First-principles data

YNiAs (space group P4/nmm) by GGA-PBE -> volume 18.0 Å³/atom
La4I9Br3 (space group P1, #1) by r2SCAN+rVV10 -> magnetic moment 0.00 μB/atom
Lu4Ge2O (space group I4/mmm, #139) by r²SCAN -> shear modulus 53.9 GPa, Young's modulus 136 GPa
TlYb2AsTe4 (space group Cmm2, #35) by r²SCAN -> bulk modulus 36 GPa